Simulation summary

an N vacancy with added 2 H near the interface of Si3N4 on Si(001), 2.1 Å into the amorphous Si3N4 from interface 1 | HSE (remark: one site in one model; the defect moves or rebonds away from this site; includes a wider rearrangement of the stack; not checked against measurements) | energy change on passivation, with atoms exchanged with H$_{2}$ molecules and the Fermi level at the centre of the silicon band gap (negative if energy is released): -0.86 eV
V_O–H complex near the a-Al$_{2}$O$_{3}$/a-InGaZnO$_{4}$ interface, 2.0 angstroms inside the Al$_{2}$O$_{3}$ (amorphous) from interface 1 | HISS (remark: one site in one model; the defect moves or rebonds away from this site; a lower structure may be missing; the passivant doesn't stay bonded at the defect; includes a wider rearrangement of the stack; its depth differs with its charge; not checked against measurements) | energy change on passivation, atoms exchanged with H$_{2}$ molecules, Fermi level at midgap of amorphous InGaZnO$_{4}$ (negative if exothermic): -2.14 eV
a C dangling bond (backed by three Si) with added H near the interface of SiO2 on the polar faces of 4H-SiC (model 4), 0.9 Å into the 4H-SiC from interface 2, the C face, (000-1), of 4H-SiC against SiO2 | HISS (remark: one site in one model; a lower structure may be missing; the same calculation in HSE06 missed its lab check) | energy of the passivation reaction with atoms taken from or returned to H$_{2}$ molecules, for a Fermi level in the middle of the 4H-SiC band gap (negative when exothermic): -2.18 eV
nitrogen substituting for oxygen together with added hydrogen near the amorphous HfO$_{2}$/amorphous In$_{2}$O$_{3}$ interface, 5.5 angstroms inside the In$_{2}$O$_{3}$ (amorphous) from interface 1 | r²SCAN (remark: one site in one model; includes a wider rearrangement of the stack; an unsure charge correction; the passivant doesn't stay bonded at the defect; not checked against measurements) | energy change on passivation, atoms exchanged with H$_{2}$ molecules, Fermi level at midgap of amorphous In$_{2}$O$_{3}$ (negative if exothermic): -2.35 eV
O vacancy with added H near the interface of orthorhombic Hf$_{0.5}$Zr$_{0.5}$O$_{2}$(100) on amorphous Al$_{2}$O$_{3}$, 0.7 angstroms inside the Al$_{2}$O$_{3}$ (amorphous) from interface 1 | HISS (remark: one site in one model; a lower structure may be missing; the passivant doesn't stay bonded at the defect; its depth differs with its charge; not checked against measurements) | passivation reaction energy (negative if exothermic) exchanging atoms with H$_{2}$ molecules, Fermi level at mid-gap of orthorhombic Hf$_{0.5}$Zr$_{0.5}$O$_{2}$: -0.09 eV
O vacancy with added 2 H near the interface of SiO2 on Si(001) (model 3), 0.4 angstroms inside the SiO$_{2}$ (amorphous) from interface 1 | r²SCAN (remark: one site in one model; not checked against measurements) | energy change on passivation, with atoms exchanged with H$_{2}$ molecules and the Fermi level at the centre of the silicon band gap (negative if energy is released): -0.52 eV
Si on Ga's site with added H near the interface of Al2O3 on GaN(0001), 3.5 Å from the Al$_{2}$O$_{3}$/Ga-face GaN(0001) interface (interface 1), on the GaN side | HISS (remark: one site in one model; the passivant doesn't stay bonded at the defect; its depth differs with its charge; not checked against measurements) | defect passivation energy with a reservoir of H$_{2}$ molecules and a mid-gap Fermi level in GaN (negative for an exothermic reaction): 0.62 eV
Si vacancy with added H near the interface of pseudomorphic Si0.75Ge0.25 on Si(001), in the silicon, 3.4 Å away from interface 1 | r²SCAN (remark: one site in one model; not checked against measurements) | defect passivation energy with a reservoir of H$_{2}$ molecules and a mid-gap Fermi level in Si$_{0.75}$Ge$_{0.25}$ (negative for an exothermic reaction): -0.75 eV
nitrogen dangling bond with two Si neighbours and one Al neighbour plus an added H atom, near the interface of Si$_{3}$N$_{4}$ grown on the polar faces of Al$_{0.25}$Ga$_{0.75}$N, amorphous Si$_{3}$N$_{4}$ on Al$_{0.25}$Ga$_{0.75}$N(0001) (metal polarity), interface 1, 1.1 Å into the Si$_{3}$N$_{4}$ | HISS (remark: one site in one model; a lower structure may be missing; not checked against measurements) | defect passivation energy with a reservoir of H$_{2}$ molecules and a mid-gap Fermi level in Al$_{0.25}$Ga$_{0.75}$N (negative for an exothermic reaction): -1.54 eV
missing O atom with 2 H atoms added, near the boundary of amorphous HfO$_{2}$ on amorphous Al$_{2}$O$_{3}$, 0.1 angstroms inside the Al$_{2}$O$_{3}$ (amorphous) from interface 1 | r²SCAN (remark: one site in one model; the defect moves or rebonds away from this site; a lower structure may be missing; the passivant doesn't stay bonded at the defect; its depth differs with its charge; not checked against measurements) | energy change on passivation, atoms exchanged with H$_{2}$ molecules, Fermi level at midgap of amorphous HfO$_{2}$ (negative if exothermic): 0.77 eV
missing O atom with 2 H atoms added, near the boundary of amorphous Al$_{2}$O$_{3}$ on amorphous SiO$_{2}$, 1.7 angstroms inside the SiO$_{2}$ (amorphous) from interface 1 | HISS (remark: one site in one model; not checked against measurements) | energy change on passivation, atoms exchanged with H$_{2}$ molecules, Fermi level at midgap of amorphous Al$_{2}$O$_{3}$ (negative if exothermic): -1.45 eV
P on Si's site with added H near the interface of HfO2/SiO2 on Si(001), d = 7.2 Å into Si, interface 1: upper Si(001)/SiO$_{2}$ | HISS (remark: one site in one model; the passivant doesn't stay bonded at the defect; not checked against measurements) | energy change on passivation, with atoms exchanged with H$_{2}$ molecules and the Fermi level at the centre of the silicon band gap (negative if energy is released): 1.37 eV